Simulation summary

With PBEsol+D3, we obtain for famatinite-type Ga<sub>3</sub>AlAs<sub>4</sub> a hole eff. mass (directional harmonic avg.) of 0.122 m₀.
Calculations on rhombohedral barium titanate (R3m) (+1.5% axial strain in the [0001] direction) with revPBE yield a hole eff. mass (directional harmonic avg.) of 1.209 m₀.
With r²SCAN, we obtain for Lu2Se3 (R-3c) (on the lattice of Lu2S3) a hole eff. mass (directional harmonic avg.) of 0.329 m₀.
With GLLB-SC, we obtain for MgZnO<sub>2</sub> (R-3m) ((0001) plane strained biaxially by +2%) (remark: doubtful) a hole eff. mass (directional harmonic avg.) of 1.575 m₀.